First-principles data

| Compound | Theory | Calculated band gap Eg [eV] |
|---|---|---|
| NaTl-type LiZn | PBEsol+D3(BJ) | 0.00 |